Simulation summary

We ran r2SCAN meta-GGA on the (011) surface of Ag2HgGeTe3S in P1 and found that its surface energy is 0.22 J m-2.

We ran Slack's formula on r2SCAN's elastic constants on Zr<sub>3</sub>GeO<sub>8</sub> in P-43m and found that its phonon thermal conductivity at T = 300 K (Slack model) is 11.0 W/mK.